First-principles data

Within r2SCAN+U, F₄SnV (No. 65) is found to have a volume per atom of 15.6 A^3/atom.
Ir₂Mg₂Si (No. 127) was studied in DFT-r2SCAN, where its C_abs/V of a small sphere in water (400–700 nm) equals 20 μm²/μm³ and its C_abs/V of a small sphere in water (700–1350 nm) equals 4.3 μm²/μm³.
C₆Ca (No. 194) was studied in DFT-r2SCAN, where its Ca 3d PDOS at EF (states/eV/Ca atom) equals 0.36 and its C 2p PDOS at EF (states/eV/C atom) equals 0.14.
Within DFT-HSE06, FeO₅Se₂ (No. 15) is found to have a largest sphere-integrated Fe moment magnitude of 3.51 μ_B.